Calculated properties

Compound & Symmetry & Functional & Short-range HFX fraction α$_{SR}$ (tuned) [%] & Position variance ⟨r²⟩ − ⟨r⟩² of the tuning Wannier function [Å²] \\
\hline
SrTi(BO$_{3}$)$_{2}$ & R$\bar{3}$, #148 & an optimally tuned hybrid (PBE-based) & 30.0 & 0.97 \\
AgGaSi2P4 & I-4 & an optimally tuned hybrid (PBE-based) & 20.1 & 3.40 \\
ordered CdSe$_{0.25}$S$_{0.75}$ & I$\bar{4}$2m, #121 & an optimally tuned hybrid (PBE-based) & 30.2 & 2.74 \\
Li5Al3B2Te10 & I-4 & an optimally tuned hybrid (PBE-based) & 40.3 & 2.83 \\
orpiment (As$_{2}$S$_{3}$) & - & an optimally tuned hybrid (PBE-based) & 23.7 & 2.30 \\
AgNbO3 & Pmc21 & an optimally tuned hybrid (PBE-based) & 42.8 & 0.73 \\
InGeS$_{3}$ & P$\bar{3}$1m, #162 & an optimally tuned hybrid (PBE-based) & 24.2 & 4.72 \\
Zn2GeS4 & I-4 & an optimally tuned hybrid (PBE-based) & 28.5 & 2.04 \\
ordered AlSb$_{0.25}$As$_{0.75}$ & Pmn2$_{1}$, #31 & an optimally tuned hybrid (PBE-based) & 29.0 & 3.20 \\
In2Ga4O9 & P-3c1 & an optimally tuned hybrid (PBE-based) & 24.4 & 1.36 \\
VReN$_{4}$H$_{4}$ & Pmma, #51 & an optimally tuned hybrid (PBE-based) & 10.1 & 3.97 \\
MgZn3Si4P8 & P-4 & an optimally tuned hybrid (PBE-based) & 25.4 & 2.77 \\
TlCu$_{3}$In$_{6}$SiTe$_{13}$ & P1, #1 & an optimally tuned hybrid (PBE-based) & 31.1 & 3.27 \\
Zn2SnON2 & I-4m2 & an optimally tuned hybrid (PBE-based) & 18.7 & 1.49 \\
CuCdBS$_{3}$ & Cc, #9 & an optimally tuned hybrid (PBE-based) & 25.8 & 0.86 \\
La2O2(O2) & C2/m & an optimally tuned hybrid (PBE-based) & 32.7 & 1.79 \\
orthorhombic Sc$_{2}$Mo$_{3}$O$_{12}$ & - & an optimally tuned hybrid (PBE-based) & 24.8 & 1.07 \\
wurtzite-kesterite Ag$_{2}$ZnSiS$_{4}$ & - & an optimally tuned hybrid (PBE-based) & 30.3 & 2.05 \\
Tl$_{2}$ReTcS$_{4}$ & P1, #1 & an optimally tuned hybrid (PBE-based) & 19.7 & 3.20 \\
YAl$_{2}$N$_{3}$ & Cmc2$_{1}$, #36 & an optimally tuned hybrid (PBE-based) & 25.2 & 1.69 \\
Ca$_{2}$Ga$_{3}$Si$_{3}$O$_{12}$F & P2$_{1}$/m, #11 & an optimally tuned hybrid (PBE-based) & 35.7 & 0.93 \\